Calculated properties

1. LaRhGa4Ge2 (P4/mmm): hybrid DFT (HSE06) C$_{44}$ 39.18 GPa, polycrystalline longitudinal sound velocity 4.257 km s⁻¹